Simulation summary

We ran DFT-PBEsol on trigonal Cd4MgS6Zn in P3m1, no. 156 and found that its elastic Debye temperature θ_D is 243.7 K.